Simulation summary

Within rev-vdW-DF2, NiCl2* → NiCl* + Cl* on I-precovered, Si-terminated NiSi2(111) (6.1 I/nm²) (1.15 nm² surface supercell) (remark: this method missed its lab check on clean surfaces' barriers; an adsorbed state may be short-lived; further bonds break past the saddle) is found to have a reverse activation barrier from the separately adsorbed products of 0.40 eV. Within RPBE//rev-vdW-DF2, Cl elimination from adsorbed SiCl4 to adsorbed SiCl3 on Si-terminated Mo3Si(110) already carrying 4.4 Cl/nm² (1.35 nm² surface supercell) (remark: DFT didn't follow the whole path) is found to have a reverse activation barrier from the separately adsorbed products of 1.40 eV. Within optB88-vdW//rev-vdW-DF2, the reaction SiH3Cl* → SiH2Cl* + H* on Co/Si-terminated CoSi(100) precovered with 4.3 PF3 per nm² (1.17 nm² cell) (remark: the same calculation in rev-vdW-DF2 missed its lab check on clean surfaces' barriers) is found to have a reverse activation barrier from the separately adsorbed products of 0.21 eV, an energy of the transition state relative to the gas-phase reactant of -0.95 eV and an energy of the transition state less that on the clean surface, both relative to the gas of 0.17 eV. Within r²SCAN+rVV10//rev-vdW-DF2, the reaction AlH(CH3)2* → Al(CH3)2* + H* on Al-terminated γ-TiAl(110) precovered with 8.8 Cl per nm² (1.37 nm² surface supercell) (remark: the same calculation in rev-vdW-DF2 missed its lab check on clean surfaces' barriers; the surface itself rearranges; the layer rearranges into a lower form than its reference; an adsorbed state may be short-lived; the layer has a lower arrangement that the search missed; counts from the reactant's rearranged layer; the top may be too high, as its layer is in a higher form than the reactant's; the search may have missed a lower arrangement of the layer; may include a further rebuilding of the surface; the layer is metastable; the slab's lower magnetic state isn't used) is found to have a reverse activation barrier from the separately adsorbed products of 0.73 eV. Within r²SCAN+rVV10//rev-vdW-DF2, SiH3Cl* → SiH2Cl* + H* on F-precovered, Si-terminated NbSi2(10-12) (16.3 F/nm²) (1.53 nm² surface supercell) (remark: the same calculation in rev-vdW-DF2 missed its lab check on clean surfaces' barriers; the surface itself rearranges; an adsorbed state may be short-lived; the layer rearranges into a higher form than its reference, and a lower one may exist; the layer has a lower arrangement that the search missed; the layer rearranges into a lower form than its reference; may include a further rebuilding of the surface; only an estimate, as no saddle converged) is found to have a reverse activation barrier from the separately adsorbed products of 0.21 eV. Within RPBE//rev-vdW-DF2, SiH3Cl* → SiH3* + Cl* on a NiSi(111) slab (Ni/Si-terminated) with a preadsorbed Cl coverage of 6.9 nm⁻² (1.16 nm² surface supercell) (remark: the layer rearranges into a higher form than its reference, and a lower one may exist; the surface itself rearranges; DFT didn't follow the whole path) is found to have a reverse activation barrier from the separately adsorbed products of 1.69 eV. Within RPBE//rev-vdW-DF2, CH3CH2I* → C2H5* + I* on Ir(111) with 1.9 hfac ligands per nm² preadsorbed (1.61 nm² cell, hfac: hexafluoroacetylacetonate) (remark: further bonds break past the saddle) is found to have a reverse activation barrier from the separately adsorbed products of 1.30 eV. H elimination from adsorbed Si2H6 to adsorbed SiH3SiH2 on Si-terminated PtSi(011) (lattice axes b < a < c) carrying 5.1 F/nm² (1.58 nm² surface supercell) was studied in RPBE//rev-vdW-DF2, where its reverse activation barrier from the separately adsorbed products equals 0.33 eV.